- monoclinic CdP4 (P21/c, No. 14), V(P) center, 4e site (0.4, 0.6, 0.1): HSE06 (remark: further charges may be stable) (-/+) defect level above the top of the valence band 0.08 eV, (-/+) defect level below the bottom of the conduction band 0.95 eV
- triclinic I4O12Sn (P-1, No. 2), Nb(Sn) center, chemical potentials set by the host's decomposition products: r2SCAN+rVV10 with HSE06 band edges E_f(q = +1, EF = E_VBM) -1.36 eV, E_f(q = 0, EF = E_VBM) 1.78 eV, E_f(q = -1, EF = E_VBM) 4.39 eV, E_f(q = -2, EF = E_VBM) 7.82 eV, E_f(q = -3, EF = E_VBM) 10.59 eV
- C2H10Ce2F10N2 (C2/c), neutral H vacancy, site 8f at 0.06 0.02 0.64, H-rich: r2SCAN+rVV10 formation energy before geometry optimization 2.56 eV
- Yb on GaN(10-10): r2SCAN areal energy density of the interface -0.18 J/m^2
- monoclinic AuKSeTe2Zr (P21/m, No. 11), 197Au Mössbauer resonance: r2SCAN+rVV10 quadrupole splitting (QS) at the Au site 0.47 mm/s, principal EFG component Vzz at the Au site 4.39 ×10²¹ V/m², asymmetry parameter of the electric field gradient at Au 0.02
- Zn (0001) bonded to β-NaFeO2-type LiGaO2 (100): r2SCAN+rVV10 (remark: this method failed a lab check: a work of adhesion's change between two substrates) work of separation W_sep 0.50 J/m^2, effective work of adhesion min(W_sep, 2γ_metal) 0.50 J/m^2, contact angle (CA) 104 degrees
- tetragonal Ga4IrLa2Rh3 (P-4m2, No. 115): r2SCAN principal EFG component Vzz at the Ir site 26.2 ×10²¹ V/m², asymmetry parameter of the electric field gradient at Ir 0.00
- tetragonal Cl5CoFr2 (I4mm, No. 107): r2SCAN+U+rVV10 spin splitting between the valence band edges 0.12 eV, CBM offset between the two spin channels 1.86 eV
- tetragonal CaIrSb2 (P4/nmm, No. 129): r2SCAN magnitude of CQ(Ir) 77.9 MHz, max. NQR freq. (Ir) 38.9 MHz
- Sr3Au2Zn3 (Cmcm), 197Au Mössbauer spectrum: r2SCAN quadrupole splitting (QS) at the Au site 2.52 mm/s, principal EFG component Vzz at the Au site 23.7 ×10²¹ V/m², asymmetry parameter of the electric field gradient at Au 0.10
- monoclinic Ga2O3, Ga(i) center: HSE06 (+/3+) defect level above the top of the valence band 3.55 eV, (+/3+) defect level below the bottom of the conduction band 0.66 eV
- Sr3Mn4Ge4 (I-43m): r2SCAN + SOC Mn orbital moment for magnetization along the b axis 0.009 μB, Ge orbital moment for magnetization along the b axis 0.002 μB, m_orb(Mn) for M ∥ a 0.012 μB, m_orb(Ge) for M ∥ a 0.002 μB
- corundum-type Mg4Nb2O9, Nb(Mg) center, 4d position, fractional coordinates 1/3, 2/3, 0.31, growth conditions that best promote this defect: r2SCAN with HSE06 band edges E_f(q = -3, EF = E_VBM) 16.78 eV
- Ge3TeSe2 (P3m1), Tb on Ge's site, site 1a at 0 0 0: HSE06 (remark: further charges may be stable; 4f levels left out) (-/+) defect level above the top of the valence band 0.62 eV, (-/+) defect level below the bottom of the conduction band 0.07 eV
- triclinic C12H22CoN4O6 (P-1, No. 2): r2SCAN+rVV10 average QTAIM atomic volume of N 12.0 Å³, average QTAIM atomic volume of H 5.2 Å³, average QTAIM atomic volume of Co 9.4 Å³, average QTAIM atomic volume of C 8.8 Å³, average QTAIM atomic volume of O 15.8 Å³
- rhombohedral BiO6Pr3 (R-3, No. 148): HSE06 (remark: 4f levels left out) calculated Eg (with SOC) 3.42 eV, calculated smallest direct gap including spin–orbit coupling (SOC) 3.43 eV
- tetragonal IrTa5W4 (P4/mmm, No. 123): r2SCAN principal EFG component Vzz at the Ir site -25.6 ×10²¹ V/m², asymmetry parameter of the electric field gradient at Ir 0.00, magnitude of CQ(Ir) 506 MHz, max. NQR freq. (Ir) 253 MHz
- cubic O6PaRb2W (Fm-3m, No. 225): HSE06 maximum absolute local magnetic moment on W (atomic-sphere integration) 0.49 μB, maximum absolute local magnetic moment on Pa (atomic-sphere integration) 0.11 μB
- tetragonal AgNiPt2 (P4/mmm, No. 123): r2SCAN + SOC local orbital moment on Ni for spin quantisation along the c axis 0.039 μB, local orbital moment on Pt for spin quantisation along the c axis 0.082 μB, m_orb(Ni) for M ∥ a 0.000 μB, m_orb(Pt) for M ∥ a 0.105 μB, m_orb(Ag) for M ∥ a -0.004 μB
- non-crystalline Si0.67La0.33O0.65N0.79: r2SCAN+U with HSE06's shift (remark: a learned potential made the glass) calculated Tauc gap energy ET 3.934 eV, n at 633 nm 2.016
- Zr4CoSi (P4/mcc): r2SCAN + SOC local orbital moment on Zr for spin quantisation along the c axis -0.005 μB, m_orb(Zr) for M ∥ a -0.006 μB
- trigonal Cl6CrCsV (P312, No. 149): r2SCAN + SOC local orbital moment on Cr for spin quantisation along the c axis -0.016 μB
- non-crystalline As18Te38Se44 (at.%): r2SCAN total dielectric constant (electronic + ionic) 16.438
- rhombohedral Sb2Se2Te (R3m, No. 160): r2SCAN + SOC (remark: The undoped crystal's own electrons and holes change the coefficient by 10 μV/K or more up to 10¹⁹ per cm³ at 600 K and up to 10²⁰ at 900 K, and the second set's often at heavier doping and lower temperature too. Those values hang on the gap, and on giving electrons and holes the same relaxation time. r2SCAN usually makes a gap too narrow. HSE06 gives these bands a gap of 0.32 eV) Seebeck coefficient α at 300 K without doping -17 uV/K
- hexagonal In3IrPtTi3 (P-6, No. 174): r2SCAN magnitude of CQ(Ir) 247 MHz, max. NQR freq. (Ir) 130 MHz, principal EFG component Vzz at the Pt site 8.43 ×10²¹ V/m², asymmetry parameter of the electric field gradient at Pt 0.24
- La3MnAl3Ge2 (P-62m): r2SCAN + SOC magnetocrystalline anisotropy energy per unit volume 0.0072 MJ/m³, magnetic anisotropy ΔE 0.0092 meV per magnetic atom
- Sr3CoIrO6 (C2/c): r2SCAN+U magnitude of CQ(Ir) 584 MHz, max. NQR freq. (Ir) 301 MHz
- monoclinic ordered PbZr0.8Ti0.2O3 (Cm, No. 8), free holes: HSE06 + SOC peak relaxation-time-normalized power factor at 300 K 7.2 ×10¹⁰ W/(m K² s), peak relaxation-time-normalized power factor at 600 K 19 ×10¹⁰ W/(m K² s), peak relaxation-time-normalized power factor at 900 K 35 ×10¹⁰ W/(m K² s)
- rhombohedral Cl18Ta6Y (R-3, No. 148): r2SCAN+rVV10 cohesive energy with SOC 4.76 eV per atom
- orthorhombic FeLa4Sn (Immm, No. 71): r2SCAN θCW 514 K
- orthorhombic EuH4N12P6 (Fmm2, No. 42): r2SCAN+U θCW 0.16 K
- tetragonal BCuHg2S4 (I-4, No. 82), Mn(Cu) center, in the growth regime where the defect forms most readily: r2SCAN with HSE06 band edges (remark: further charges may be stable) formation energy (EF = Eg/2) 0.27 eV